Calculated properties

With r2SCAN+rVV10 and r2SCAN, we obtain for BaLaAgTe3 (space group Cmcm) a centre of the most intense infrared absorption band of 109 cm-1, a band strength A of the most intense IR absorption of 287 km/mol, a sum of infrared (IR) band intensities of 962 km/mol and a maximum polar-mode LO frequency ωLO of 163 cm-1.